- In2 Mg1 Sn1 [Cmmm, no. 65]: DFT (PBE) density 5.988 g/cm³, mean distance to the nearest neighbour 3.245 Å, lattice constant a 6.490 Å, lattice constant b 9.485 Å, lattice constant c 3.357 Å, mean distance from In to its 12 nearest neighbours 3.319 Å
- B8 Cr1 Fe1 [P2/m, no. 10]: DFT (PBEsol) density 4.518 g/cm³, mean distance to the nearest neighbour 1.771 Å, lattice constant a 4.573 Å, lattice constant b 2.923 Å, lattice constant c 5.343 Å, β of the conventional cell 90.30 °
- InGa3Sb4 [P-43m]: DFT (PBE) density 5.324 g/cm³, mean distance to the nearest neighbour 2.725 Å, lattice constant a 6.324 Å, mean distance from In to its 4 nearest neighbours 2.826 Å, mean distance from Ga to its 4 nearest neighbours 2.711 Å
- Hf1 O4 V1 [P2_1/m, no. 11]: DFT (PBE) density 4.431 g/cm³, mean distance to the nearest neighbour 1.858 Å, lattice constant a 6.206 Å, lattice constant b 3.858 Å, lattice constant c 9.193 Å, β of the conventional cell 92.46 °